Calculated properties

| compound | symmetry | theory | volume per atom [Å³/atom] |
|---|---|---|---|
| Mg5Pd4Ni | P4/mmm | DFT (PBEsol) | 15.1 |